Simulation summary

With DFT (PBEsol), we obtain for Au₅Ag₄Al (P4/mmm) a formation energy per atom of -0.13 eV per atom.